First-principles data

Within hybrid DFT (HSE06), a neutral lanthanum vacancy defect (VLa) in La$_3$MgO (Pm$\bar{3}$m) (40-site supercell, all Δμ = 0 relative to the elemental phases) (remark: doubtful: it includes the strain energy of another functional's geometry) is found to have a formation enthalpy of 1.63 eV. A neutral tellurium vacancy defect (VTe) (next to 3 Ge) in Ge$_2$Bi$_2$S$_2$Te$_3$ (R3m) (36-site supercell, all Δμ = 0 relative to the elemental phases) was studied in r2SCAN+rVV10, where its formation enthalpy equals 2.59 eV. Within DFT (PBEsol), a neutral tungsten antisite on the molybdenum site (WMo) (site 2 of 2) in Mo$_2$WTaN$_4$ (C2) (24-site supercell, all Δμ = 0 relative to the elemental phases) is found to have a formation enthalpy of 0.41 eV. Within mBEEF, a neutral Cd-on-Zn antisite (next to 4 Se) in Cd4Zn2Se5Te (P3m1) (36-atom cell, from the pure elements) (remark: doubtful: it includes the strain energy of another functional's geometry) is found to have a formation enthalpy of -0.08 eV. Within DFT (r2SCAN), a neutral scandium antisite on the magnesium site (ScMg) in InSc$_2$MgN (P4/mmm) (30-site supercell, all Δμ = 0 relative to the elemental phases) is found to have a formation enthalpy of -1.10 eV. Within mBEEF, a neutral gold vacancy defect (VAu) in AuRh$_4$Ti$_3$ (R$\bar{3}$m) (32-site supercell, all Δμ = 0 relative to the elemental phases) (remark: doubtful: it includes the strain energy of another functional's geometry) is found to have a formation enthalpy of 1.68 eV. Within DFT (PBEsol), a neutral aluminum vacancy defect (VAl) in Al$_3$Ga$_2$CuY$_3$ (P31m) (27-site supercell, all Δμ = 0 relative to the elemental phases) is found to have a formation enthalpy of 1.92 eV. A neutral lead vacancy defect (VPb) (site 1 of 2) in SnPb$_4$S$_5$ (C2/m) (30-site supercell, all Δμ = 0 relative to the elemental phases) was studied in optB88-vdW (remark: doubtful: it includes the strain energy of another functional's geometry), where its formation enthalpy equals 2.32 eV. Within AM05, a neutral aluminum antisite on the silver site (Al$_\text{Ag}$) in Al$_2$AgV (P4/mmm) (32-site supercell, all Δμ = 0 relative to the elemental phases) (remark: doubtful: it includes the strain energy of another functional's geometry) is found to have a formation enthalpy of 0.75 eV. Within PET-OMat-S (machine-learned potential), neutral interstitial boron (B$_\text{i}$) in CuTa$_4$Te$_4$Se$_4$ (I$\bar{4}$m2) (26-site supercell, all Δμ = 0 relative to the elemental phases) is found to have a formation enthalpy of 1.39 eV. Neutral interstitial hydrogen (H$_\text{i}$) in Ga$_8$Co$_4$Y (I4/mmm) (26-site supercell, all Δμ = 0 relative to the elemental phases) was studied in DFT (r2SCAN), where its formation enthalpy equals 0.18 eV. A neutral zirconium antisite on the aluminum site (ZrAl) in AlTiZrSc (P4/nmm) (32-site supercell, all Δμ = 0 relative to the elemental phases) was studied in DFT (LDA) (remark: doubtful: it includes the strain energy of another functional's geometry), where its formation enthalpy equals 1.40 eV. Within DFT (r2SCAN), a neutral germanium antisite on the silicon site (GeSi) in ordered Ge$_{0.5}$Si$_{0.5}$O$_2$ (P$\bar{4}$2$_1$m) (24-site supercell, all Δμ = 0 relative to the elemental phases) (remark: doubtful) is found to have a formation enthalpy of 3.28 eV. Within DFT (PBEsol), a neutral Hf vacancy (site 3 of 4) in Hf4Zr2C3N3 (Pmm2) (24-atom cell, from the pure elements) is found to have a formation enthalpy of 6.76 eV. Within MACE-MPA-0 (machine-learned potential), a neutral arsenic antisite on the nickel site (AsNi) (site 1 of 2) in Ni$_2$Pd$_2$TiZr$_2$As$_4$ (P1) (33-site supercell, all Δμ = 0 relative to the elemental phases) is found to have a formation enthalpy of 2.42 eV. A neutral Sb-on-As antisite (site 3 of 4) in GaAl5As4Sb2 (P3m1) (48-atom cell, from the pure elements) was studied in MACE-MPA-0 (machine-learned potential), where its formation enthalpy equals 0.70 eV.